Calculated properties

At the r2SCAN meta-GGA level, Cu2 Sc3 Zn3 [P-62m] shows an EFG Vzz (Sc) of 2.60 ×10²¹ V/m², an asymmetry parameter of the electric field gradient at Sc of 0.60, a Sc quadrupolar coupling magnitude of 13.8 MHz, a highest zero-field quadrupole resonance frequency of the Sc nuclei of 2.85 MHz, an EFG Vzz (Cu) of 3.00 ×10²¹ V/m² and an asymmetry parameter of the electric field gradient at Cu of 0.00.